DFT results

## Mo3WS8 [Pm, #6]
HSE06@PBE results
computed smallest direct gap: 1.723 eV